Relaxed structures from a DFT study of Al(CH3CH(CH2)CH3)3 adsorbed on Al-terminated RuAl(100) precovered with 22.3 Ru per nm²

They can include metastable forms and reference structures, such as a clean host or a free molecule. Learned potentials proposed many of the starting structures, and made any amorphous part.

A slab (Al73C12H27Ru90, net moment 0.7 μB), relaxed in rev-vdW-DF2 with the first 72 atoms held:
202
Lattice="12.6974 0 0 0 12.6974 0 0 0 30" pbc="T T F"
Al 0 0 6
Al 4.233 0 6
Al 8.465 0 6
Al 2.116 2.116 6
Al 6.349 2.116 6
Al 10.581 2.116 6
Al 0 4.233 6
Al 4.233 4.233 6
Al 8.465 4.233 6
Al 2.116 6.349 6
Al 6.349 6.349 6
Al 10.581 6.349 6
Al 0 8.465 6
Al 4.233 8.465 6
Al 8.465 8.465 6
Al 2.116 10.581 6
Al 6.349 10.581 6
Al 10.581 10.581 6
Ru 2.116 0 7.496
Ru 6.349 0 7.496
Ru 10.581 0 7.496
Ru 0 2.116 7.496
Ru 4.233 2.116 7.496
Ru 8.465 2.116 7.496
Ru 2.116 4.233 7.496
Ru 6.349 4.233 7.496
Ru 10.581 4.233 7.496
Ru 0 6.349 7.496
Ru 4.233 6.349 7.496
Ru 8.465 6.349 7.496
Ru 2.116 8.465 7.496
Ru 6.349 8.465 7.496
Ru 10.581 8.465 7.496
Ru 0 10.581 7.496
Ru 4.233 10.581 7.496
Ru 8.465 10.581 7.496
Al 0 0 8.993
Al 4.233 0 8.993
Al 8.465 0 8.993
Al 2.116 2.116 8.993
Al 6.349 2.116 8.993
Al 10.581 2.116 8.993
Al 0 4.233 8.993
Al 4.233 4.233 8.993
Al 8.465 4.233 8.993
Al 2.116 6.349 8.993
Al 6.349 6.349 8.993
Al 10.581 6.349 8.993
Al 0 8.465 8.993
Al 4.233 8.465 8.993
Al 8.465 8.465 8.993
Al 2.116 10.581 8.993
Al 6.349 10.581 8.993
Al 10.581 10.581 8.993
Ru 2.116 0 10.489
Ru 6.349 0 10.489
Ru 10.581 0 10.489
Ru 0 2.116 10.489
Ru 4.233 2.116 10.489
Ru 8.465 2.116 10.489
Ru 2.116 4.233 10.489
Ru 6.349 4.233 10.489
Ru 10.581 4.233 10.489
Ru 0 6.349 10.489
Ru 4.233 6.349 10.489
Ru 8.465 6.349 10.489
Ru 2.116 8.465 10.489
Ru 6.349 8.465 10.489
Ru 10.581 8.465 10.489
Ru 0 10.581 10.489
Ru 4.233 10.581 10.489
Ru 8.465 10.581 10.489
Al 6.372 2.142 11.948
Al 0.023 4.205 11.945
Al 10.557 6.326 11.944
Al 2.14 6.37 11.95
Al 4.212 0.02 11.953
Al 2.125 2.119 11.965
Al 10.614 2.076 11.963
Al 8.467 4.227 11.961
Al 4.261 4.27 11.964
Al 6.343 6.358 11.986
Al 8.426 8.442 11.969
Al 4.225 8.476 11.973
Al 12.679 8.485 11.95
Al 2.09 10.609 11.973
Al 6.328 10.56 11.956
Al 10.573 10.574 11.967
Al 0.001 12.692 11.986
Al 8.491 12.676 11.95
Ru 6.355 0.01 13.404
Ru 10.618 4.166 13.449
Ru 12.695 6.335 13.398
Ru 2.112 0.033 13.534
Ru 0.042 2.092 13.528
Ru 8.521 2.077 13.459
Ru 4.277 2.18 13.458
Ru 2.17 4.266 13.462
Ru 6.376 4.255 13.523
Ru 8.443 6.32 13.521
Ru 4.242 6.392 13.539
Ru 10.521 8.421 13.461
Ru 2.079 8.512 13.474
Ru 6.302 8.466 13.548
Ru 8.424 10.539 13.476
Ru 4.186 10.626 13.481
Ru 12.663 10.588 13.531
Ru 10.596 12.651 13.54
Al 4.285 0.098 14.818
Al 6.421 2.097 14.816
Al 0.059 4.242 14.808
Al 10.602 6.258 14.793
Al 2.076 6.402 14.816
Al 12.616 8.415 14.799
Al 6.28 10.645 14.842
Al 8.43 12.645 14.839
Al 10.651 2.041 14.944
Al 2.237 2.223 14.881
Al 8.559 4.141 14.852
Al 8.4 8.415 14.944
Al 4.109 8.588 14.913
Al 10.477 10.459 14.887
Al 4.29 4.296 14.959
Al 6.343 6.356 14.995
Al 2.068 10.631 14.95
Al 0.017 12.684 14.992
Ru 6.357 0.06 16.518
Ru 8.481 1.952 16.496
Ru 4.507 2.116 16.549
Ru 10.772 4.197 16.504
Ru 2.089 4.448 16.52
Ru 12.668 6.294 16.455
Ru 10.601 8.161 16.515
Ru 1.803 8.39 16.533
Ru 8.22 10.634 16.526
Ru 2.39 0.327 16.596
Ru 0.309 2.328 16.596
Ru 6.657 4.008 16.587
Ru 8.702 6.028 16.594
Ru 3.97 6.643 16.619
Ru 6.037 8.718 16.604
Ru 12.385 10.297 16.61
Ru 4.296 10.933 16.565
Ru 10.393 12.391 16.588
Ru 6.35 6.358 17.506
Ru 1.958 10.729 17.527
Ru 0.04 12.66 17.509
Ru 4.413 4.428 17.628
Ru 8.295 8.292 17.554
Ru 10.783 1.913 17.655
Ru 3.873 8.816 17.925
Ru 10.276 10.225 17.986
Ru 2.423 2.424 18.056
Ru 8.751 3.954 18.084
Ru 0.123 4.375 18.111
Ru 10.758 6.141 18.129
Ru 1.878 6.459 18.133
Ru 12.492 8.199 18.147
Ru 8.355 12.615 18.064
Ru 6.575 2.036 18.229
Ru 6.217 10.801 18.168
Ru 4.364 0.249 18.273
H 1.466 1.634 19.694
H 9.483 3.181 19.671
H 6.983 9.775 19.782
H 2.968 12.024 19.815
Al 6.547 0.016 19.878
H 2.944 2.805 20.004
H 8.253 4.595 20.164
C 3.699 0.018 20.308
H 6.1 3.334 20.256
C 2.179 2.091 20.442
C 6.672 2.389 20.378
H 9.113 10.948 20.44
C 8.848 3.707 20.483
C 6.676 9.601 20.861
H 6.014 1.796 21.045
H 6.963 8.549 21.023
H 5.582 9.682 20.953
H 4.297 12.06 20.957
H 1.545 2.717 21.087
H 9.639 4.093 21.143
C 2.912 0.99 21.202
H 8.559 1.72 21.199
C 7.968 2.656 21.154
H 9.338 9.527 21.497
C 8.929 10.549 21.459
H 2.124 0.365 21.674
C 6.849 11.994 21.736
C 7.432 10.569 21.772
H 4.399 2.392 21.987
H 9.496 11.177 22.164
H 5.888 12.005 22.279
H 7.517 12.674 22.294
C 3.711 1.615 22.351
C 7.643 3.088 22.592
H 7.068 4.028 22.593
H 7.307 10.178 22.803
H 4.296 0.86 22.896
H 3.03 2.095 23.07
H 7.042 2.324 23.108
H 8.562 3.248 23.177

A slab (Al73C12H27Ru90, net moment 2.5 μB), relaxed in rev-vdW-DF2 with the first 72 atoms held:
202
Lattice="12.6974 0 0 0 12.6974 0 0 0 30" pbc="T T F"
Al 0 0 6
Al 4.233 0 6
Al 8.465 0 6
Al 2.116 2.116 6
Al 6.349 2.116 6
Al 10.581 2.116 6
Al 0 4.233 6
Al 4.233 4.233 6
Al 8.465 4.233 6
Al 2.116 6.349 6
Al 6.349 6.349 6
Al 10.581 6.349 6
Al 0 8.465 6
Al 4.233 8.465 6
Al 8.465 8.465 6
Al 2.116 10.581 6
Al 6.349 10.581 6
Al 10.581 10.581 6
Ru 2.116 0 7.496
Ru 6.349 0 7.496
Ru 10.581 0 7.496
Ru 0 2.116 7.496
Ru 4.233 2.116 7.496
Ru 8.465 2.116 7.496
Ru 2.116 4.233 7.496
Ru 6.349 4.233 7.496
Ru 10.581 4.233 7.496
Ru 0 6.349 7.496
Ru 4.233 6.349 7.496
Ru 8.465 6.349 7.496
Ru 2.116 8.465 7.496
Ru 6.349 8.465 7.496
Ru 10.581 8.465 7.496
Ru 0 10.581 7.496
Ru 4.233 10.581 7.496
Ru 8.465 10.581 7.496
Al 0 0 8.993
Al 4.233 0 8.993
Al 8.465 0 8.993
Al 2.116 2.116 8.993
Al 6.349 2.116 8.993
Al 10.581 2.116 8.993
Al 0 4.233 8.993
Al 4.233 4.233 8.993
Al 8.465 4.233 8.993
Al 2.116 6.349 8.993
Al 6.349 6.349 8.993
Al 10.581 6.349 8.993
Al 0 8.465 8.993
Al 4.233 8.465 8.993
Al 8.465 8.465 8.993
Al 2.116 10.581 8.993
Al 6.349 10.581 8.993
Al 10.581 10.581 8.993
Ru 2.116 0 10.489
Ru 6.349 0 10.489
Ru 10.581 0 10.489
Ru 0 2.116 10.489
Ru 4.233 2.116 10.489
Ru 8.465 2.116 10.489
Ru 2.116 4.233 10.489
Ru 6.349 4.233 10.489
Ru 10.581 4.233 10.489
Ru 0 6.349 10.489
Ru 4.233 6.349 10.489
Ru 8.465 6.349 10.489
Ru 2.116 8.465 10.489
Ru 6.349 8.465 10.489
Ru 10.581 8.465 10.489
Ru 0 10.581 10.489
Ru 4.233 10.581 10.489
Ru 8.465 10.581 10.489
Al 4.21 0.022 11.948
Al 6.371 2.145 11.944
Al 0.023 4.204 11.946
Al 10.56 6.328 11.95
Al 8.487 12.675 11.948
Al 2.121 2.121 11.961
Al 10.612 2.079 11.962
Al 8.471 4.23 11.963
Al 4.263 4.274 11.963
Al 2.14 6.37 11.95
Al 6.346 6.355 11.986
Al 8.434 8.438 11.971
Al 4.224 8.476 11.97
Al 12.677 8.482 11.955
Al 2.082 10.603 11.972
Al 6.328 10.562 11.952
Al 10.574 10.568 11.97
Al 12.695 12.689 11.987
Ru 6.351 0.014 13.401
Ru 0.003 6.332 13.406
Ru 2.102 0.026 13.524
Ru 0.034 2.096 13.525
Ru 8.518 2.081 13.454
Ru 4.274 2.187 13.453
Ru 10.624 4.173 13.453
Ru 2.167 4.273 13.46
Ru 6.385 4.259 13.529
Ru 8.454 6.319 13.528
Ru 4.24 6.397 13.539
Ru 10.529 8.415 13.474
Ru 2.076 8.502 13.48
Ru 6.31 8.463 13.537
Ru 8.427 10.534 13.472
Ru 4.178 10.626 13.472
Ru 12.654 10.575 13.542
Ru 10.588 12.649 13.529
Al 4.269 0.101 14.802
Al 6.419 2.102 14.811
Al 2.225 2.209 14.848
Al 0.066 4.253 14.83
Al 10.623 6.25 14.817
Al 2.074 6.395 14.843
Al 12.625 8.388 14.829
Al 6.278 10.639 14.812
Al 8.431 12.645 14.824
Al 10.635 2.047 14.932
Al 8.578 4.134 14.867
Al 4.292 4.317 14.95
Al 4.122 8.589 14.901
Al 10.46 10.457 14.903
Al 2.055 10.622 14.947
Al 6.354 6.374 14.99
Al 8.41 8.417 14.954
Al 12.69 12.68 14.978
Ru 6.354 0.068 16.489
Ru 8.476 1.929 16.509
Ru 4.44 2.169 16.514
Ru 0.318 2.302 16.547
Ru 10.783 4.204 16.504
Ru 2.125 4.401 16.524
Ru 10.63 8.138 16.529
Ru 1.833 8.386 16.546
Ru 8.166 10.665 16.548
Ru 4.27 10.912 16.52
Ru 2.366 0.311 16.588
Ru 6.644 4.046 16.56
Ru 8.725 6.015 16.609
Ru 12.684 6.262 16.564
Ru 4.011 6.663 16.607
Ru 6.04 8.76 16.617
Ru 12.386 10.291 16.597
Ru 10.334 12.385 16.608
Ru 6.375 6.387 17.508
Ru 8.301 8.312 17.536
Ru 1.953 10.737 17.542
Ru 0.013 12.649 17.487
Ru 10.816 1.914 17.641
Ru 4.424 4.45 17.666
Ru 3.91 8.829 17.957
Ru 10.246 10.23 17.953
Ru 4.411 0.227 18.133
Ru 6.485 2.049 18.085
Ru 2.414 2.397 18.066
Ru 8.685 3.923 18.126
Ru 1.999 6.432 18.12
Ru 0.168 4.239 18.2
Ru 10.716 6.155 18.229
Ru 12.529 8.263 18.175
Ru 6.146 10.843 18.16
Ru 8.288 12.592 18.157
Al 10.805 3.74 19.445
H 1.641 1.553 19.616
H 7.936 0.933 19.907
H 0.518 7.675 19.903
H 8.076 3.585 19.96
H 9.793 7.58 20.042
H 9.765 0.683 20.128
H 11.898 9.069 20.132
H 2.685 3.043 20.218
C 10.46 6.723 20.28
C 0.135 4.02 20.43
C 1.972 2.229 20.48
C 9.074 3.469 20.533
H 0.85 4.868 20.5
C 8.805 0.876 20.642
C 12.482 8.234 20.599
H 9.822 6 20.814
H 2.518 1.53 21.131
H 12.649 1.969 21.085
C 0.706 2.777 21.137
H 12.009 4.391 21.096
H 9.023 4.355 21.189
C 11.543 7.218 21.243
H 8.586 0.041 21.322
H 0.476 8.717 21.306
C 8.842 2.209 21.399
H 12.163 6.368 21.58
H 7.847 2.328 21.873
H 10.88 1.922 22.115
H 10.283 8.711 22.215
C 9.878 2.131 22.523
C 10.888 7.832 22.491
C 0.979 3.092 22.615
H 1.759 3.865 22.705
H 10.223 7.107 22.982
H 9.925 3.076 23.086
H 0.074 3.468 23.116
H 9.633 1.325 23.231
H 1.32 2.198 23.158
H 11.646 8.152 23.224

A slab (Al73C12H27Ru90, net moment 2.7 μB), relaxed in rev-vdW-DF2 with the first 72 atoms held:
202
Lattice="12.6974 0 0 0 12.6974 0 0 0 30" pbc="T T F"
Al 0 0 6
Al 4.233 0 6
Al 8.465 0 6
Al 2.116 2.116 6
Al 6.349 2.116 6
Al 10.581 2.116 6
Al 0 4.233 6
Al 4.233 4.233 6
Al 8.465 4.233 6
Al 2.116 6.349 6
Al 6.349 6.349 6
Al 10.581 6.349 6
Al 0 8.465 6
Al 4.233 8.465 6
Al 8.465 8.465 6
Al 2.116 10.581 6
Al 6.349 10.581 6
Al 10.581 10.581 6
Ru 2.116 0 7.496
Ru 6.349 0 7.496
Ru 10.581 0 7.496
Ru 0 2.116 7.496
Ru 4.233 2.116 7.496
Ru 8.465 2.116 7.496
Ru 2.116 4.233 7.496
Ru 6.349 4.233 7.496
Ru 10.581 4.233 7.496
Ru 0 6.349 7.496
Ru 4.233 6.349 7.496
Ru 8.465 6.349 7.496
Ru 2.116 8.465 7.496
Ru 6.349 8.465 7.496
Ru 10.581 8.465 7.496
Ru 0 10.581 7.496
Ru 4.233 10.581 7.496
Ru 8.465 10.581 7.496
Al 0 0 8.993
Al 4.233 0 8.993
Al 8.465 0 8.993
Al 2.116 2.116 8.993
Al 6.349 2.116 8.993
Al 10.581 2.116 8.993
Al 0 4.233 8.993
Al 4.233 4.233 8.993
Al 8.465 4.233 8.993
Al 2.116 6.349 8.993
Al 6.349 6.349 8.993
Al 10.581 6.349 8.993
Al 0 8.465 8.993
Al 4.233 8.465 8.993
Al 8.465 8.465 8.993
Al 2.116 10.581 8.993
Al 6.349 10.581 8.993
Al 10.581 10.581 8.993
Ru 2.116 0 10.489
Ru 6.349 0 10.489
Ru 10.581 0 10.489
Ru 0 2.116 10.489
Ru 4.233 2.116 10.489
Ru 8.465 2.116 10.489
Ru 2.116 4.233 10.489
Ru 6.349 4.233 10.489
Ru 10.581 4.233 10.489
Ru 0 6.349 10.489
Ru 4.233 6.349 10.489
Ru 8.465 6.349 10.489
Ru 2.116 8.465 10.489
Ru 6.349 8.465 10.489
Ru 10.581 8.465 10.489
Ru 0 10.581 10.489
Ru 4.233 10.581 10.489
Ru 8.465 10.581 10.489
Al 4.205 0.022 11.946
Al 6.37 2.137 11.948
Al 2.144 6.372 11.948
Al 6.326 10.558 11.947
Al 12.693 -0.001 11.985
Al 2.12 2.124 11.965
Al 10.61 2.086 11.97
Al 0.021 4.212 11.95
Al 8.476 4.225 11.97
Al 4.267 4.264 11.964
Al 6.354 6.346 11.987
Al 10.563 6.329 11.954
Al 8.442 8.43 11.97
Al 4.227 8.469 11.962
Al 12.676 8.489 11.951
Al 2.076 10.613 11.964
Al 10.572 10.572 11.969
Al 8.485 12.676 11.95
Ru 0.014 6.352 13.405
Ru 6.338 12.695 13.401
Ru 2.092 0.04 13.53
Ru 0.033 2.106 13.531
Ru 8.516 2.076 13.468
Ru 4.268 2.17 13.457
Ru 6.391 4.241 13.53
Ru 10.629 4.181 13.472
Ru 2.174 4.277 13.46
Ru 8.467 6.306 13.541
Ru 4.25 6.384 13.531
Ru 6.319 8.45 13.525
Ru 10.541 8.425 13.477
Ru 2.077 8.517 13.461
Ru 8.421 10.524 13.467
Ru 4.164 10.621 13.454
Ru 12.653 10.592 13.539
Ru 10.589 12.659 13.534
Al 4.248 0.067 14.808
Al 6.407 2.081 14.812
Al 0.093 4.275 14.82
Al 10.651 6.278 14.825
Al 2.089 6.421 14.832
Al 12.648 8.426 14.837
Al 6.254 10.611 14.806
Al 8.417 12.621 14.808
Al 2.22 2.233 14.878
Al 8.582 4.11 14.896
Al 4.295 4.286 14.942
Al 8.417 8.404 14.945
Al 4.138 8.578 14.86
Al 10.459 10.473 14.895
Al 12.682 0.009 14.995
Al 10.633 2.059 14.951
Al 6.361 6.343 14.98
Al 2.038 10.645 14.95
Ru 8.4 1.823 16.53
Ru 4.453 2.108 16.517
Ru 10.887 4.279 16.516
Ru 2.117 4.456 16.517
Ru 10.646 8.191 16.533
Ru 1.934 8.482 16.528
Ru 8.155 10.61 16.524
Ru 4.186 10.799 16.526
Ru 6.298 12.689 16.465
Ru 2.325 0.305 16.576
Ru 0.334 2.375 16.616
Ru 6.652 3.977 16.61
Ru 8.737 6.032 16.589
Ru 0.067 6.348 16.557
Ru 4.033 6.668 16.559
Ru 6.038 8.714 16.602
Ru 12.384 10.361 16.604
Ru 10.299 12.385 16.62
Ru 12.669 0.022 17.511
Ru 10.738 1.955 17.545
Ru 6.386 6.354 17.488
Ru 4.419 4.457 17.615
Ru 8.306 8.291 17.551
Ru 1.898 10.781 17.662
Ru 8.808 3.893 17.96
Ru 10.234 10.254 17.97
Ru 4.354 0.149 18.11
Ru 6.484 1.911 18.133
Ru 2.446 2.341 18.123
Ru 12.588 8.356 18.12
Ru 3.943 8.762 18.07
Ru 6.132 10.775 18.136
Ru 8.201 12.51 18.149
Ru 0.155 4.387 18.218
Ru 10.755 6.186 18.16
Ru 2.091 6.539 18.206
Al 2.409 4.46 19.465
H 4.828 7.856 19.528
H 3.616 2.006 19.721
H 11.297 6.872 19.891
H 10.021 5.42 20.065
H 11.802 3.365 20.177
C 12.51 4.209 20.33
H 3.487 8.946 20.343
C 3.225 2.838 20.427
C 2.371 6.463 20.444
H 1.604 7.259 20.541
C 4.269 8.168 20.477
H 1.77 0.459 20.618
H 4.211 3.31 20.621
C 10.778 6.086 20.561
H 0.64 3.753 20.906
H 4.44 6.096 20.97
H 1.938 5.684 21.124
C 3.69 6.901 21.107
H 5.066 8.618 21.087
H 0.649 1.721 21.156
C 11.855 5.253 21.247
H 10.203 6.722 21.251
C 1.556 1.165 21.436
H 12.629 5.958 21.603
C 2.751 2.086 21.691
H 3.595 1.428 21.98
H 10.448 3.87 22.177
H 1.324 0.577 22.338
C 11.257 4.554 22.48
C 3.48 7.117 22.612
H 1.673 3.719 22.684
H 2.763 7.935 22.788
C 2.521 3.039 22.866
H 12.017 3.959 23.008
H 3.414 3.657 23.056
H 3.083 6.21 23.093
H 4.425 7.378 23.112
H 10.842 5.286 23.19
H 2.299 2.477 23.786

A slab (Al73C12H27Ru90, net moment 0.6 μB), relaxed in rev-vdW-DF2 with the first 72 atoms held:
202
Lattice="12.6974 0 0 0 12.6974 0 0 0 30" pbc="T T F"
Al 0 0 6
Al 4.233 0 6
Al 8.465 0 6
Al 2.116 2.116 6
Al 6.349 2.116 6
Al 10.581 2.116 6
Al 0 4.233 6
Al 4.233 4.233 6
Al 8.465 4.233 6
Al 2.116 6.349 6
Al 6.349 6.349 6
Al 10.581 6.349 6
Al 0 8.465 6
Al 4.233 8.465 6
Al 8.465 8.465 6
Al 2.116 10.581 6
Al 6.349 10.581 6
Al 10.581 10.581 6
Ru 2.116 0 7.496
Ru 6.349 0 7.496
Ru 10.581 0 7.496
Ru 0 2.116 7.496
Ru 4.233 2.116 7.496
Ru 8.465 2.116 7.496
Ru 2.116 4.233 7.496
Ru 6.349 4.233 7.496
Ru 10.581 4.233 7.496
Ru 0 6.349 7.496
Ru 4.233 6.349 7.496
Ru 8.465 6.349 7.496
Ru 2.116 8.465 7.496
Ru 6.349 8.465 7.496
Ru 10.581 8.465 7.496
Ru 0 10.581 7.496
Ru 4.233 10.581 7.496
Ru 8.465 10.581 7.496
Al 0 0 8.993
Al 4.233 0 8.993
Al 8.465 0 8.993
Al 2.116 2.116 8.993
Al 6.349 2.116 8.993
Al 10.581 2.116 8.993
Al 0 4.233 8.993
Al 4.233 4.233 8.993
Al 8.465 4.233 8.993
Al 2.116 6.349 8.993
Al 6.349 6.349 8.993
Al 10.581 6.349 8.993
Al 0 8.465 8.993
Al 4.233 8.465 8.993
Al 8.465 8.465 8.993
Al 2.116 10.581 8.993
Al 6.349 10.581 8.993
Al 10.581 10.581 8.993
Ru 2.116 0 10.489
Ru 6.349 0 10.489
Ru 10.581 0 10.489
Ru 0 2.116 10.489
Ru 4.233 2.116 10.489
Ru 8.465 2.116 10.489
Ru 2.116 4.233 10.489
Ru 6.349 4.233 10.489
Ru 10.581 4.233 10.489
Ru 0 6.349 10.489
Ru 4.233 6.349 10.489
Ru 8.465 6.349 10.489
Ru 2.116 8.465 10.489
Ru 6.349 8.465 10.489
Ru 10.581 8.465 10.489
Ru 0 10.581 10.489
Ru 4.233 10.581 10.489
Ru 8.465 10.581 10.489
Al 6.369 2.136 11.949
Al 10.556 6.327 11.95
Al 12.675 8.489 11.95
Al 6.326 10.556 11.948
Al 8.489 12.674 11.945
Al 0.006 0.006 11.986
Al 4.211 0.02 11.951
Al 2.124 2.126 11.971
Al 10.62 2.09 11.967
Al 0.021 4.21 11.954
Al 8.472 4.226 11.965
Al 4.258 4.264 11.971
Al 6.345 6.348 11.986
Al 2.137 6.369 11.954
Al 8.43 8.429 11.963
Al 4.223 8.47 11.967
Al 2.089 10.616 11.966
Al 10.578 10.574 11.962
Ru 12.692 6.355 13.404
Ru 6.355 12.688 13.401
Ru 2.108 0.04 13.538
Ru 0.047 2.109 13.546
Ru 8.526 2.072 13.457
Ru 4.272 2.167 13.47
Ru 6.379 4.243 13.527
Ru 10.62 4.184 13.47
Ru 2.165 4.276 13.479
Ru 8.447 6.307 13.534
Ru 4.235 6.386 13.539
Ru 6.304 8.448 13.532
Ru 10.522 8.426 13.458
Ru 2.074 8.525 13.465
Ru 8.428 10.52 13.454
Ru 4.181 10.616 13.468
Ru 12.669 10.6 13.525
Ru 10.604 12.663 13.522
Al 4.275 0.065 14.814
Al 6.432 2.075 14.802
Al 0.066 4.284 14.832
Al 10.61 6.292 14.825
Al 2.065 6.44 14.825
Al 12.619 8.441 14.816
Al 6.291 10.6 14.819
Al 8.449 12.615 14.803
Al 10.648 2.053 14.941
Al 2.24 2.231 14.905
Al 8.56 4.114 14.871
Al 8.393 8.397 14.943
Al 4.109 8.577 14.898
Al 10.486 10.487 14.862
Al 4.284 4.286 14.952
Al 6.332 6.343 14.991
Al 2.06 10.64 14.96
Al 0.008 12.695 14.999
Ru 8.467 1.848 16.518
Ru 4.537 2.066 16.535
Ru 10.797 4.251 16.501
Ru 2.063 4.547 16.549
Ru 12.677 6.38 16.493
Ru 10.558 8.283 16.492
Ru 8.276 10.559 16.515
Ru 4.264 10.832 16.526
Ru 6.388 12.671 16.456
Ru 2.386 0.306 16.625
Ru 0.312 2.352 16.602
Ru 6.662 3.962 16.61
Ru 8.655 6.037 16.577
Ru 3.958 6.664 16.608
Ru 1.819 8.454 16.556
Ru 6.044 8.694 16.608
Ru 12.38 10.339 16.603
Ru 10.351 12.376 16.609
Ru 6.319 6.319 17.505
Ru 0.01 12.694 17.513
Ru 10.766 1.938 17.59
Ru 4.393 4.392 17.551
Ru 8.258 8.256 17.643
Ru 1.935 10.776 17.607
Ru 2.465 2.456 17.962
Ru 8.769 3.905 18.011
Ru 3.904 8.801 18.023
Ru 4.481 0.14 18.141
Ru 6.561 1.883 18.145
Ru 0.114 4.425 18.121
Ru 10.693 6.222 18.055
Ru 10.291 10.283 18.093
Ru 6.223 10.757 18.115
Ru 8.297 12.515 18.13
Ru 1.954 6.551 18.235
Ru 12.449 8.34 18.234
H 4.645 7.677 19.403
H 9.569 9.463 19.664
Al 12.527 6.33 19.874
H 12.228 3.724 20.059
H 10.799 10.851 20.218
H 3.182 5.808 20.279
C 2.407 6.601 20.342
H 0.213 9.598 20.282
C 4.439 8.106 20.446
C 12.359 8.641 20.402
H 2.405 8.762 20.543
C 10.19 9.962 20.503
H 4.793 9.143 20.552
C 2.998 7.905 20.91
H 5.141 7.461 21.006
H 1.694 6.196 21.086
H 0.329 8.073 21.088
H 10.103 3.359 21.22
C 12.226 3.84 21.201
H 10.453 7.949 21.164
C 11.048 8.883 21.162
H 9.39 10.338 21.159
H 0.989 2.227 21.332
H 1.715 3.849 21.284
H 11.166 1.936 21.356
C 12.066 5.339 21.546
C 11.044 2.99 21.657
C 0.864 3.268 21.671
H 11.006 5.563 21.764
C 2.948 7.921 22.446
H 12.632 5.586 22.461
C 11.343 9.262 22.621
H 11.933 10.192 22.671
H 10.952 3.033 22.756
H 0.914 3.28 22.772
H 1.912 7.859 22.813
H 3.393 8.846 22.847
H 3.506 7.065 22.858
H 11.915 8.468 23.123
H 10.412 9.417 23.188
